DFT results

At the rev-vdW-DF2//r2SCAN+rVV10 level, the reaction O-H* + Sn(NMe2)4 → O-Sn(NMe2)3* + HNMe2 (first ligand exchange) on hydroxylated monoclinic HfO2(-111), with 2.3 terminal OH and 2.3 bridging OH per nm² (1.31 nm² cell) (remark: r2SCAN+rVV10 missed its lab check on barriers) shows an activation barrier (from the adsorbed state) of 0.05 eV, a transition-state energy (relative to the separated reactants) of -1.76 eV, a reverse barrier (from the adsorbed products) of 0.80 eV and an overall barrier (largest rise from any state to a later one, desorption included) of 0.59 eV.

According to r2SCAN+rVV10, a Cl atom (in Cl3Ti; bonded to Ti; accepting an H bond from O; Cl-Ti 2.27 Å; one of 2 alike) of the adsorbed product of the step O-H* + TiCl4 → O-TiCl3* + HCl on (0001)-oriented α-Al2O3 with its surface hydroxylated to 15.3 bridging OH per nm² (adsorbed at a surface density of 0.73 × 10¹⁴ per cm²) (remark: the product may have lower forms) has a hydrogen-bond length from H to its acceptor (accepted from O) of 2.32 Å and a height above the adsorbate-free surface's top heavy atom of 2.7 Å.

According to RPBE on rescaled r2SCAN geometries, an unsupported (110) film with a thickness of 1.12 nm, made of Mo (Im-3m) (5 atomic planes, ordered array of 7.1 N adatoms per nm² on the upper surface) (remark: not checked against measurements) has an adsorption energy per N atom (against ½ N2, negative if bound, without zero-point energy) of -1.23 eV.

According to transition-state theory on r2SCAN+rVV10, the reaction O-H* + MoOF4 → O-MoOF3* + HF on methylated amorphous SiO2 (a model of SiOCH), with 2.8 Si-CH3 and 1.4 OH per nm² (1.45 nm² cell, gas at 10 Pa) (remark: this method missed its lab check on sticking probabilities; one patch of a glass that a learned potential made; the slab may have a lower form) has a log10 of the net rate per site in s⁻¹, ignoring competing reactions (150 °C) of 0.3, a log10 of the net rate per site in s⁻¹, ignoring competing reactions (250 °C) of 0.1, a log10 of the net rate per site in s⁻¹, ignoring competing reactions (350 °C) of 0.0 and a log10 of the net rate per site in s⁻¹, ignoring competing reactions (450 °C) of 0.0.